## cleavage of hydrogen from surface-bound SiH₂Br, with SiHBr and H both staying adsorbed, on tetragonal MoSi₂(112) terminated by silicon
rev-vdW-DF2 results
remark: this method missed its lab check
forward barrier E_a,fwd, referenced to the adsorbed reactant: 0.63 eV

## Si₀.₂₅Ge₀.₇₅(001)-(2×1):H, with the reaction site excluded from the H coverage, reaction SiHCl3(g) → SiHCl2* + Cl* (dissociative adsorption) at the two atoms of one dimer (bare Si and bare Si), 2.51 nm² slab cell
RPBE//r2SCAN+rVV10 results
remark: not checked against measurements; one random arrangement of the alloy
adsorption energy prior to reaction, negative for binding: 0.27 eV
ΔE_rxn from the separated reactants to the product: -1.49 eV

## pristine tantalum (110) substrate, surface Ta atom (bonded to H and 10 Ta; level with the adsorbate-free surface's top heavy atom; one of 2 alike) beside reacted EtOH (split into C2H5O (on Ta) and H (on Ta)), adsorbate coverage of 0.81 per nm²
r2SCAN ΔSCF on r2SCAN+rVV10 geometries results
remark: other products may be lower
E_B(Ta 4f7/2) (E_F = 0, calibrated to one experimental line): 22.03 eV
Ta 4f7/2 binding energy shift relative to the substrate peak: 0.47 eV
Ta 4f7/2 CLS in the initial-state approximation, relative to the substrate peak: 0.58 eV
Ta 4f7/2 core-level shift from the substrate line (final-state part only): -0.11 eV

## aluminium nitride (No. 186), ordered alloy formed by replacing 1 out of every 8 N atoms with Sb, B4 parent lattice, cell formula Al₈N₇Sb, cell symmetry P3m1, total charge 0, tensile axis [0001], uniaxial stress conditions
RPBE results
remark: not checked against measurements; earlier instabilities weren't tested
Δσ_ideal/σ_ideal(pure host): -48.2 %

## amorphous InGaZnO₄, O atom (bonded to 1 In, 1 Ga and 1 Zn at 1.81 to 2.10 Å), no defects, quench #5
LAK on r2SCAN geometries results
remark: such values missed their lab check; a learned potential made the glass
¹⁷O quadrupolar coupling constant C_Q: 5.40 MHz

## reaction TaH* + H* → Ta* + H2* on N-terminated ε-TaN(10-11)
optB88-vdW//rev-vdW-DF2 results
remark: the same calculation in rev-vdW-DF2 missed its lab check; probably too high; no saddle, and the path may rise further; a reactant or product has no intact minimum
energy barrier of the proposed pathway from the isolated adsorbed reactants: 2.03 eV

## O₂ molecule at an interstitial site in amorphous InGaZnO with an In:Ga:Zn ratio of 1:3:2, charge -2, as a peroxide ion, with O bonded to Ga at 1.97 Å, Zn at 1.99 Å, and O bonded to Ga at 1.90 Å, Ga at 2.20 Å
r²SCAN results
remark: a learned potential made the glass
r(O–O): 1.457 Å
maximum harmonic wavenumber ν̃_max of the defect atoms, host held fixed: 939 1/cm
average partial charge of that oxygen from Bader analysis: -0.71 e

## O vacancy capturing one H in amorphous Ga-Zn-O (Ga:Zn = 2:1), E_F − E_CBM = 0, vs. ½O₂ and ½H₂
HSE06 (relaxed in HSE06) results
remark: a learned potential made the glass; not checked against measurements; some of its traps are shallow in r2SCAN, and may ionise in a larger cell
standard deviation of the defect formation energy across sites (q = -1): 0.46 eV

## Si at the (10-11)[1-210] symmetric tilt grain boundary in hcp Ru, one solute atom per 0.66 nm²
r²SCAN results
remark: only its sign was checked against measurements
Rice-Wang ΔW_sep per solute, most favorable free-surface site on either side of the fracture (< 0 embrittling): -0.60 eV
Δ(2γ_int), solute at its most stable site on either fracture surface: -0.15 J/m²

## bimolecular gas-phase abstraction step SiH₃ + InCl₃ → SiH₃Cl + InCl₂
ωB97M-V//ωB97X-D3(BJ) results
ratio of the Eckart tunneling-corrected to the uncorrected rate constant for the highest TS at 100 °C: 1
ratio of the Eckart tunneling-corrected to the uncorrected rate constant for the highest TS at 200 °C: 1
ratio of the Eckart tunneling-corrected to the uncorrected rate constant for the highest TS at 300 °C: 1
ratio of the Eckart tunneling-corrected to the uncorrected rate constant for the highest TS at 400 °C: 1

## the gas-phase ion-pair formation e⁻ + SeOF2 → SeOF⁺ + F⁻ + e⁻
B2GP-PLYP-D3(BJ)//ωB97X-D3(BJ) results
remark: not checked against measurements
0 K thermochemical threshold energy: 10.09 eV

## amorphous Al₂O₃ with 7.2 OH per 100 Å² of surface, Mo(CO)6 adsorbed on a full inhibitor layer of trichloro(propyl)silane (bound by Si(nPr)Cl3 + H* → SiC3H7Cl2* + HCl; 2.7 per nm²), less one molecule per cell,, lateral cell area 1.11 nm², under 10 Pa of gas
transition-state theory on HSE06-D3(BJ)//r2SCAN+rVV10 results
remark: not checked against measurements; one patch of a glass that a learned potential made; the slab has a lower form; with estimated vibrations
log10 of the equilibrium site occupancy (fraction of sites) by the intact molecule at 250 °C, neglecting reactions: -4.5

## interstitial oxygen in amorphous indium gallium zinc oxide (In:Ga:Zn = 3:1:2), site with a peroxide configuration at q = 0, one O bonded to two In (2.15, 2.17 Å), the other to Zn (2.00 Å) and In (2.26 Å)
DD-PBE0 results
remark: a learned potential made the glass; not checked against measurements, and a related check on crystals missed; a single hole may be bound too weakly; one site in one model
charge-state transition level (0/−1) under the CBM: 0.95 eV
charge-state transition level (−1/−2) under the CBM: 1.49 eV
charge-state transition level (0/−1) referenced to the VBM: 2.06 eV
charge-state transition level (−1/−2) referenced to the VBM: 1.52 eV

## (0001) surface of β-Si₃N₄ bearing 6.0 NH₂ and 6.0 NH per square nanometer, band of the N-H stretch of hydrogen-bonded NH2 bonded to two Si (the higher in wavenumber of 2 such; one mode per cell) at the reacting site after the step N-H* + MoF6 → N-MoF5* + HF, lateral cell size 1.5 nm²
GGA-PBEsol results
remark: such values missed their lab check in r2SCAN+rVV10; the product may have lower forms
harmonic vibrational wavenumber ν̃: 2746 1/cm

## amorphous HfO₂ with 6.7 OH per 100 Å² of surface, reaction OH* + nPrCOOH → C4H7O2* + H2O (nPrCOOH = butanoic acid), lateral cell area: 1.19 nm²
ωB97M-V//r2SCAN+rVV10 results
remark: not checked against measurements; one patch of a glass that a learned potential made; other bonds change too
energy of the adsorbed products relative to the separated reactants: -1.64 eV
ΔE_rxn (separated reactants → separated products): -0.57 eV
product desorption energy: 1.07 eV

## the gas-phase reaction Mn(iPr-amd)2 + NH3 → Mn(NH2)(iPr-amd) + HiPr-amd, iPr-amd: N,N'-diisopropylacetamidinato
PBE0-D3(BJ) results
imaginary frequency of the transition state (absolute value): 1054 1/cm
N-H distance of the breaking bond at the TS: 1.326 Å
Mn-N distance of the breaking bond at the TS: 3.062 Å
N···H separation in the TS structure for the nascent bond: 1.260 Å
Mn···N separation in the TS structure for the nascent bond: 2.073 Å

## amorphous In-Ga-Zn oxide (In:Ga:Zn = 4:2:3), O atom (bonded to 2 In and 1 Ga at 1.84 to 2.09 Å), defect-free, quenched sample 1
LAK on r2SCAN geometries results
remark: such values missed their lab check; a learned potential made the glass
¹⁷O quadrupolar coupling constant C_Q: 3.93 MHz

## zinc monoxide, Cu_Zn–N_O center, charge +2, spin 1, about Cs symmetry, nucleus: O with 1 N at 1.36 Å and 2 Zn at 2.11 Å, 1.36 Å from the atom with the most spin
r2SCAN on HSE06 geometries results
electric quadrupole interaction constant eQV_zz/h of O-17: -10.6 MHz
net unpaired spin inside the atomic Voronoi polyhedron: 0.239 electrons

## CH₃N(CH₂)CHCN(CH₃)CH₃* on Co(0001)
r2SCAN+rVV10//rev-vdW-DF2 results
remark: the same calculation in rev-vdW-DF2 missed its lab check
ΔE_f (vs. CH₄(g), NH₃(g), H₂(g)): 6.33 eV

## the gas-phase dissociative electron attachment e⁻ + Ru(CO)3(PF3) → Ru(CO)3 + PF3⁻
PBE0-D3(BJ)//ωB97X-D3(BJ) results
remark: not checked against measurements
0 K thermochemical threshold energy: 1.96 eV

## an isolated pair of neutral K and Zn atoms, lowest electronic state found, relative to the separate atoms
scalar-relativistic PBE0 results
remark: not checked against measurements
interaction energy at a separation of 0.5 Å: 1087.7 eV
interaction energy at a separation of 0.6 Å: 578.4 eV
interaction energy at a separation of 0.7 Å: 327.5 eV
interaction energy at a separation of 0.8 Å: 199.9 eV
interaction energy at a separation of 0.9 Å: 129.0 eV
interaction energy at a separation of 1 Å: 85.73 eV

## gas-phase reaction GeH2Cl2 → GeHCl2 + H
ωB97M(2)//PBE0-D3(BJ) results
BDE_298: 341.6 kJ/mol

## (101)-oriented α-cristobalite SiO₂ with a single-silanol surface concentration of 4.9 × 10¹⁴ cm⁻², N atom (in H4NSi; bonded to 2 H and Si; accepting an H bond from O) of the adsorbed product of the step O-SiH2(NEt2)* + NH3 → O-SiH2(NH2)* + HNEt2 (earlier: SiH2(NEt2)2 binds at O-H and loses NEt2 as HNEt2), adsorbate coverage of 0.61 per nm²
PBEsol ΔSCF on r2SCAN+rVV10 geometries results
remark: not checked against measurements; the product may have lower forms
N 1s binding energy shift relative to N bonded to 3 H in gas-phase NH₃: -0.61 eV

## gas-phase reaction In(OiPr)3 + HF → InF(OiPr)2 + iPrOH
PBE0-D3(BJ) results
remark: not checked against measurements
ΔrH(298 K): -24.2 kJ/mol
reaction entropy ΔS_r (298 K, 1 bar): 50 J/(mol K)